First-principles data

| Crystal | Symmetry | Case | Theory | Remark | Result |
|---|---|---|---|---|---|
| Cu2CdSiS4 | Pmn21 | at 5 GPa | DFT (r2SCAN) | without LO-TO splitting | top optical phonon 551 cm⁻¹ |
| Hf₂S (dihafnium sulfide) | P6₃/mmc | - | DFT-PBEsol | - | volume 18.9 Å³ per atom |
| CuAuAg₄ | C2/m | - | DFT (r2SCAN) | - | lowest optical phonon at the zone centre (negative if imaginary) 56.81 cm⁻¹ |
| MnNi₅ | Cmmm | - | MACE-MPA-0 (machine-learned potential) | - | lowest optical phonon at the zone centre (negative if imaginary) 159.3 cm⁻¹ |